DFT results

We ran PBEsol+DMFT on trigonal Al9MoRhW (P312, trigonal) and found that its computed band gap is 0.00 eV.
We ran r2SCAN meta-GGA on K2GaO2F (P-3m1) and found that its lowest optical phonon at the zone centre (negative if imaginary) is 93.39 cm⁻¹.
When tetragonal CdSnTe4Zn2 (I-4, tetragonal) is calculated with vdW-DF-cx, the lowest optical phonon at the zone centre (negative if imaginary) is 18.53 cm⁻¹.
We ran DFT (PBEsol) on ZrCu2SiGe (Cmcm) (remark: doubtful: it relaxed to a cell whose proportions differ from the given one's by over 8%) and found that its formation energy is -0.45 eV/atom.
When tetragonal AlMg2Ti (P4/mmm, tetragonal) (on the lattice of Mg2TiSn) is calculated with DFT (PBEsol), the resistivity from phonons at 300 K (in the basal plane) is 17.55 μΩ cm, the resistivity from phonons at 300 K (along c) is 22.41 μΩ cm, the electron-phonon coupling constant λ is 0.174 and the electrons' mean free path at 300 K is 9.451 nm.
We ran SevenNet-0 (machine-learned potential) on tetragonal CuInNi2 (I4/mmm, tetragonal) and found that its elastic constant C44 is 56.78 GPa, its Poisson's ratio (Hill average) is 0.396, its longitudinal speed of sound in a polycrystal is 4.656 km/s, its transverse speed of sound in a polycrystal is 1.932 km/s and its elastic Debye temperature is 275.1 K.
We ran DFT-LDA on orthorhombic AlGa4N3O3 (Pmm2, orthorhombic) and found that its formation energy is -1.53 eV/atom.
We ran r2SCAN meta-GGA on monoclinic Cd3PbSe2Te2 (Cm, monoclinic) (remark: without LO-TO splitting) and found that its highest zone-center phonon frequency is 143 cm-1.